First-principles data

YPdZnGa2 (space group I-4m2)
functional: PBEsol
bulk modulus K: 104 GPa